Cd₃Ga₂HfO₈ in Cm, neutral oxygen vacancy (site 4 of 8), supercell of 28 atoms by GW (G0W0 from r2SCAN) → theoretical largest eigenvalue gap in the neighborhood of the Fermi level 2.770 eV, theoretical gap between the highest occupied and lowest unoccupied levels 2.770 eV
Zr2Ti2C3 in C2/m, (001) surface, 10.5 Å film by DFT-PBEsol → γ_surf 2.18 J/m2